DFT results

Na3GaS3 [P21/c], (10-2) surface, ending in Na over Na
functional: r²SCAN
half the trace of the surface stress tensor (tensile positive): 0.1 N/m